Formula	Space group	Case	Functional	Result
ordered Zn₀.₃₇₅Cd₀.₆₂₅S	Pm, monoclinic	-	SCAN+rVV10	hole mass (harmonic mean over directions) 0.431 m_e
NiCr₂TiO₆	R3, rhombohedral	neutral Ti-on-Cr antisite defect (TiCr) (site 1 of 2), 40 atoms/cell	SCAN+rVV10	net spin moment of the cell 14 μB; largest spin moment on one atom 2.887 μB
diamond cubic Si	-	(311) facet, H-terminated 6.6 Å slab	LAK	electron affinity 3.12 eV
Rb₂CuVS₄	Fddd, orthorhombic	(010) facet, 6.6 Å thick film	DFT-HSE06	mean distance to the nearest neighbour 2.422 Å; distance between the film's outermost nuclei 5.054 Å; shortest distance between two atoms 2.123 Å